DFT results

Formula & System & Theory & Remark & Result \\
\hline
a free-standing (001) film of 6 cation layers cut from polar orthorhombic (Pca21) HfO2 & polar axis c, with 1 NH3 taken up on each face per 26 Å² cell, faces named by its polarization as cut & r²SCAN on r²SCAN+rVV10 geometries & not checked against measurements; the film left that phase as it relaxed, and what it became depends on the search; rough, as the bare film leaves this phase & E$_{ads}$ per NH$_{3}$ on the clean slab (negative if exothermic) -0.947 eV \\
a free-standing (101) film of 8 cation layers cut from polar orthorhombic (Pca21) ZrO2 & polar axis c, with 2 H2O taken up on each face per 37 Å² cell & one-shot HSE06 on r²SCAN+rVV10 orbitals and geometries & the same calculation in r2SCAN+rVV10 missed its lab check; includes the effect of the field from its faces' net charge; it may have no barrier to the lower form; only metastable & E$_{ads}$ per H$_{2}$O on the clean slab (negative if exothermic) -1.571 eV \\